Calculated properties

4H-CSi, pair made of an oxygen interstitial defect and carbon-site fluorine, 4H polytype, charge 0, spin 1/2, on the quasi-cubic site of C, about Cs symmetry, nucleus: Si with 4 C at 1.89 to 1.91 Å, 3.15 Å from the atom with the most spin by DD-PBE0 on HSE06 geometries (remark: probably depends on the cell's size) -> ∫(ρ↑ − ρ↓) dV over the atom's Voronoi cell 0.016 electrons
InP, phosphorus interstitial, charge 0, spin 1/2, about Cs symmetry, nucleus: P with 1 P at 2.13 Å and 3 In at 2.45 to 2.94 Å, part of the defect and with the most spin by DD-PBE0 on HSE06 geometries -> ∫(ρ↑ − ρ↓) dV over the atom's Voronoi cell 0.532 electrons
m-HfO$_2$, hafnium-site zirconium, charge -1, spin 1/2, about C1 symmetry, nucleus: Hf with 7 O at 2.07 to 2.25 Å, 3.32 Å from the atom with the most spin by PBEsol on HSE06 geometries -> ∫(ρ↑ − ρ↓) dV over the atom's Voronoi cell 0.087 electrons
zinc-blende SiGe (F-43m), interstitial Cu, an ordered alloy, charge 0, spin 1/2, about Td symmetry, nucleus: Cu with 4 Si at 2.45 Å and 6 Ge at 2.80 to 2.81 Å, part of the defect and with the most spin by DD-PBE0 on HSE06 geometries (remark: probably depends on the cell's size) -> ∫(ρ↑ − ρ↓) dV over the atom's Voronoi cell 0.125 electrons
Si, pair made of a carbon interstitial defect and gold on a lattice site, charge -2, spin 1/2, about Cs symmetry, nucleus: Si with 1 C at 1.81 Å and 3 Si at 2.34 to 2.42 Å, 1.81 Å from the atom with the most spin by DD-PBE0 on HSE06 geometries (remark: another electronic state than HSE06's) -> ∫(ρ↑ − ρ↓) dV over the atom's Voronoi cell 0.004 electrons
HfO$_4$Zr (Pc), zirconium vacancy defect, polar orthorhombic phase, Hf and Zr in alternate (001) planes, charge -1, spin 1/2, about C1 symmetry, nucleus: Hf with 7 O at 2.02 to 2.39 Å, 2.39 Å from the atom with the most spin by HSE (remark: the state is in doubt) -> ∫(ρ↑ − ρ↓) dV over the atom's Voronoi cell 0.000 electrons, N$_d$↑ − N$_d$↓ in the atom's PAW sphere -0.001 electrons
beta-N$_4$Si$_3$, pair made of silicon-site phosphorus and silicon-site boron, charge +1, spin 1/2, about C1 symmetry, nucleus: Si with 4 N at 1.72 to 1.77 Å, 3.25 Å from the atom with the most spin by DD-PBE0 on HSE06 geometries -> ∫(ρ↑ − ρ↓) dV over the atom's Voronoi cell -0.001 electrons
alpha-quartz SiO2 (P3221), As on Si's site next to interstitial O, charge 0, spin 1/2, about C1 symmetry, nucleus: Si with 4 O at 1.61 to 1.62 Å, 3.02 Å from the atom with the most spin by PBEsol on HSE06 geometries -> ∫(ρ↑ − ρ↓) dV over the atom's Voronoi cell 0.000 electrons
AlN, nitrogen-site phosphorus, charge +3, spin 1/2, about C1 symmetry, nucleus: Al with 4 N at 1.87 to 1.91 Å, 4.98 Å from the atom with the most spin by HSE (remark: a lower, rearranged state exists) -> ∫(ρ↑ − ρ↓) dV over the atom's Voronoi cell 0.007 electrons, l = 0 projected spin population in the atom's PAW sphere 0.001 electrons, PAW-sphere p spin population of the atom 0.004 electrons, N$_d$↑ − N$_d$↓ in the atom's PAW sphere 0.002 electrons